Simulation summary

With optB88-vdW//rev-vdW-DF2, we obtain for MoBr4 adsorbed on Si-terminated tetragonal MoSi2(112) precovered with 6.5 Br per nm² (1.24 nm² cell) (remark: the layer has a lower arrangement that the search missed; a rough estimate, and no saddle; the path's top lies elsewhere) a molecular penetration barrier of the covering layer, gas-phase reference of 1.70 eV.

Calculations on Si2H6 adsorbed on Br-precovered (7.4 nm⁻²) Si-terminated Mo3Si(110) (supercell area of 1.35 nm²) with rev-vdW-DF2 (remark: a rough estimate, and no saddle; the path's top lies elsewhere) yield a molecular penetration barrier of the covering layer, gas-phase reference of 0.65 eV.